Simulation summary

compound & symmetry & system & theory & remark & result \\
\hline
gas-phase ion-pair formation e⁻ + IrCp(SMe2) → IrCp⁻ + Me2S⁺ + e⁻ & - & - & PBE0-D3(BJ)//ωB97X-D3(BJ) & not checked against measurements; a ground state's spin is unsure & thermochemical threshold energy at 0 K 9.53 eV \\
amorphous InGaZnO4 with 6.9 OH groups/nm² & - & surface O atom (bonded to H, Ga and In; 0.3 Å below the surface's top heavy atom; one of 2 alike) & PBEsol ΔSCF on r2SCAN+rVV10 geometries & its lab check passed, but had no case like this; one small patch, and a learned potential made the glass; the surface is metastable, as it has a lower form & core-level O 1s binding energy (from the vacuum level, calibrated to one measured line) 537.14 eV; core-level O 1s binding-energy shift (relative to the substrate's own line) 2.49 eV \\
dissociative electron attachment to gas-phase AlH(SiH3) yielding H⁻ and Al(SiH3) & - & - & CCSD(T)//ωB97X-D3(BJ) & not checked against measurements & thermochemical threshold energy at 0 K 1.41 eV \\
β-Si3N4(0001) functionalized with NH2 at 6.0/nm² and NH at 6.0/nm² & - & band of the rock of CH3 bonded to O (2 modes per cell) at the reacting site after the step N-H* + Hf(MeCp)2Me(OMe) → N-Hf(MeCp)2(OMe)* + CH4, cell area 1.5 nm² & PBEsol & not checked against measurements; the product may have lower forms; rough, from few k-points & infrared intensity (per cell, summed over both in-plane directions) 9.0 km/mol \\
α-quartz GeO2 & P3121 & vacancy of O next to interstitial H, charge 0, spin 1/2, about C1 symmetry, nucleus: O with 2 Ge at 1.72 to 1.81 Å, 1.81 Å from the atom with the most spin & r2SCAN on HSE06 geometries & this charge is never the stable one & quadrupole coupling eQVzz/h of ¹⁷O -6.69 MHz; net spin on the atom (in its Voronoi cell) 0.065 electrons \\
TiSi2 & #70 & C54 cell with b < a < c, fully relaxed shear deformation in the (011)[01-1] slip system & r2SCAN & - & shear modulus (at small strain) 141 GPa \\
short-circuited Pd(110)/wurtzite AlN(0001)/Pd(110) capacitor & - & film thickness 8 cation planes, face-centered cubic palladium strained in-plane to match the film, atomically sharp interfaces, single-domain state & LDA on r2SCAN+rVV10 geometries & the same calculation in HSE06 missed its lab check & electron barrier (interface that the polarization points away from) 3.39 eV; electron barrier (interface that the polarization points toward) 2.56 eV; hole barrier (interface that the polarization points away from) 0.91 eV; hole barrier (interface that the polarization points toward) 1.74 eV \\
amorphous indium gallium zinc oxide with an atomic ratio of In:Ga:Zn = 1:3:6 & - & Zn atom (bonded to 4 O; 3.75 Å from the defect) at an O vacancy holding one H (charge -1; as H on metal; the missing O was bonded to 1 Ga and 3 Zn; nearest metals Zn at 1.4 Å, Zn at 1.4 Å, Zn at 1.6 Å, Zn at 3.4 Å and Zn at 3.4 Å) & r2SCAN & not checked against measurements; a learned potential made the glass; metals trap two of the electrons, and in HSE06 such forms are almost never as stable as charge +1; without the cell's charged background, about 0.2 eV higher per unit of positive charge; with the core hole its sign may differ & initial-state Zn 1s binding-energy shift (relative to its element's mean in the defect-free film) 0.26 eV; initial-state Zn 1s binding-energy shift (relative to the same atom without the defect) 0.13 eV \\